Computed values

DFT (r2SCAN) run on Rb2MgMnF6 (P4/mmm), neutral Mn_i center, 30-atom cell, from the pure elements (remark: not the ground state) finished: formation enthalpy = 6.54 eV